Simulation summary

- AlGeS3 (R-3): DFT-r2SCAN electronic permittivity by r2SCAN 6.46
- rhombohedral Mg₃WO₆ (magnesium tungsten oxide) (R3): DFT-r2SCAN electronic permittivity by r2SCAN 3.84
- tetragonal BrH₂ISr₂ (P4/nmm): DFT-r2SCAN electronic permittivity by r2SCAN 3.89
- trigonal Li₂ZnSe₂ (lithium zinc selenide) (P3m1): DFT-r2SCAN electronic permittivity by r2SCAN 5.41
- orthorhombic lithium orthovanadate (Pmn2₁): DFT-r2SCAN electronic permittivity by r2SCAN 3.06
- monoclinic calcium chlorite (C2/m): DFT-r2SCAN electronic permittivity by r2SCAN 3.09
- orthorhombic LiSrAs (lithium strontium arsenide) (Pnma): DFT-r2SCAN electronic permittivity by r2SCAN 7.63
- beta-lead monoxide: DFT-r2SCAN electronic permittivity by r2SCAN 5.73
- cubic TlPaO₃ (thallium protactinium oxide) (Pm-3m): DFT-r2SCAN electronic permittivity by r2SCAN 5.54
- monoclinic BaFSbSe₂ (P2₁/m): DFT-r2SCAN electronic permittivity by r2SCAN 8.67
- CaCl2-type calcium bromide (Pnnm): DFT-r2SCAN electronic permittivity by r2SCAN 3.07
- orthorhombic potassium triselenide (Cmc2₁): DFT-r2SCAN electronic permittivity by r2SCAN 5.76